First-principles data

Formula  Symmetry  Method  Formation energy [eV per atom]
CsLiPbCl6  P312  r²SCAN+rVV10  -1.5
Tl3U2TiSe6  C2/m  r²SCAN+rVV10  -1.1